Compound & Symmetry & Case & Method & Remark & Result \\
\hline
CdZnTe2 & P3m1 & -1% biaxial strain in the (0001) plane & r2SCAN & - & effective mass of electrons 0.11 m_0 \\
GaAl$_{2}$In$_{3}$Se$_{4}$Te$_{2}$ & - & atomically thin sheet, uniaxial strain ε$_{xx}$ = +1.5%, x ∥ shortest lattice vector & PBEsol & - & effective mass of electrons 0.21 m_0 \\
AlGa$_{3}$P$_{4}$ & P3m1 & +1% strain applied along the [0001] axis & HSE06@PBE & - & calculated smallest direct gap 2.401 eV \\
SnInAu$_{2}$Pd & P3m1 & - & LDA (VWN) & - & density of states within about 0.2 eV of the Fermi energy 0.327 states/eV per atom \\
In$_{2}$Mg$_{2}$O$_{5}$ & C2/m & - & PBE & - & volume 12.3 Å³ per atom \\
AlGa$_{3}$S$_{6}$ & Cm & - & PBE & - & effective mass of electrons 0.18 m_0 \\
NbW3S7Se & Pm & +1.5% uniaxial strain along [010], other dimensions held & PBE+D3(BJ) & - & ΔE vs. the undeformed cell 2.616 meV atom⁻¹; σ$_{uniaxial}$ (tensile > 0) 3.188 GPa \\
MoWTaP$_{3}$ & Cm & (100)-plane biaxial strain: -3% & PET-MAD-S 1.6 (machine-learned potential) & - & ΔE vs. the undeformed cell 31.59 meV atom⁻¹; mean biaxial stress (tension positive) -12.09 GPa \\
GaIn$_{4}$P$_{5}$ & Imm2 & -3.6% uniaxial deformation along [001], cell otherwise fixed & MACE-MPA-0 (machine-learned potential) & - & ΔE vs. the undeformed cell 10.41 meV atom⁻¹; σ$_{uniaxial}$ (tensile > 0) -3.754 GPa \\
Au4N3Cl3 & C2 & +1% uniaxial strain along [010] & PBEsol & - & volume 18.8 Å³ per atom \\
AgLiSe & P4/nmm & (001)-plane biaxial strain: +2% & revTPSS & - & volume 17.9 Å³ per atom \\
NiHfSi & F$\bar{4}$3m & under 8 GPa & HSE06 & - & calculated energy gap 0.93 eV \\
TiHf$_{2}$S$_{3}$Se$_{3}$ & P3m1 & - & PBE+D3(BJ) & - & a-axis lattice constant 3.598 Å; c 17.50 Å; mass density 6.245 g/cm³; average distance from each atom to its closest neighbor 2.543 Å \\
Ni$_{2}$Co$_{3}$Si$_{10}$ & C2/m & under +2.25% shear between [100] and [010] & LDA & - & average distance from each atom to its closest neighbor 2.273 Å; minimum first-shell coordination distance d$_{min}$ of Ni 2.286 Å; maximum first-shell Ni–neighbour separation r$_{max}$ 2.321 Å \\
HgMg$_{5}$O$_{6}$ & C2/m & - & SevenNet-0 (machine-learned potential) & - & heat of formation -2.25 eV/atom \\
SnTiSe4 & - & sheet & revPBE & doubtful & density of states within about 0.2 eV of the Fermi energy 0.199 states/eV per atom \\
SnAgF$_{6}$ & P$\bar{1}$ & - & PW91 & doubtful: it includes the strain energy of another functional's geometry & heat of formation -1.94 eV/atom \\
Mg3ZnS3Se & Pm & - & PBEsol & - & calculated smallest direct gap 2.539 eV \\
Pb2HfSnO6 & P4/m & -2.25% biaxial strain in the (001) plane & HSE06@PBE & - & calculated energy gap 3.25 eV \\
PtSnS$_{4}$ & - & atomically thin sheet, isotropic in-plane strain of +2.4% & PBE & - & ΔE vs. the undeformed cell 13.13 meV atom⁻¹; average in-plane stress σ$_{2D}$ (+ tensile, − compressive) 2.169 N/m \\
PtCo$_{3}$Si$_{4}$ & R3 & - & PET-OMat-S (machine-learned potential) & without LO-TO splitting & highest optical phonon frequency at Γ 394 1/cm \\
Al$_{2}$Sc$_{5}$LaO$_{12}$ & Cm & - & r2SCAN & - & heat of formation -3.65 eV/atom \\
Nb$_{2}$ScLaO$_{8}$ & I$\bar{4}$ & -3% strain applied along the [001] axis & PBEsol & - & volume 12.0 Å³ per atom \\
FeCo$_{3}$ & C2/m & (001)-plane biaxial strain: -2.4% & MEAM (force field) & - & volume 11.1 Å³ per atom \\
TiSn$_{2}$Ba$_{3}$O$_{9}$ & P4/mmm & - & rigid-ion Morse (force field) & - & lowest zone-center optical phonon frequency (negative if imaginary) 89.70 1/cm \\
TaBaO$_{3}$ & Pm$\bar{3}$m & - & SevenNet-l3i5 (machine-learned potential) & - & compression modulus 183 GPa \\
PtTiS$_{4}$ & P2/m & - & PBE+D3(BJ) & - & heat of formation -0.86 eV/atom \\
Ti$_{4}$Zr$_{3}$N$_{7}$ & Immm & (100)-plane biaxial strain: -2% & PBE & - & density of states within about 0.4 eV of the Fermi energy 0.384 states/eV per atom; ΔE vs. the undeformed cell 15.38 meV atom⁻¹; mean biaxial stress (tension positive) -11.62 GPa \\
HgAg$_{2}$Ge & F$\bar{4}$3m & at the lattice parameters of Ag$_{2}$HgSn & PBEsol & - & density of states within about 0.2 eV of the Fermi energy 0.432 states/eV per atom; mean Fermi velocity ⟨v$_{F}$⟩ 8.744 10⁵ m/s \\
Ti$_{2}$BiSbO$_{6}$ & Cm & - & PET-OMat-S (machine-learned potential) & without LO-TO splitting & highest optical phonon frequency at Γ 676 1/cm \\
Ni$_{3}$PtSi$_{4}$ & Pm & -3% strain applied along the [010] axis & CHGNet 0.3.0 (machine-learned potential) & - & ΔE vs. the undeformed cell 1.710 meV atom⁻¹; σ$_{uniaxial}$ (tensile > 0) -1.315 GPa \\
WMo & Ama2 & +1.6% biaxial strain in the (010) plane, other dimensions held & PBEsol & - & density of states within about 0.2 eV of the Fermi energy 0.422 states/eV per atom; ΔE vs. the undeformed cell 15.91 meV atom⁻¹; mean biaxial stress (tension positive) 10.06 GPa \\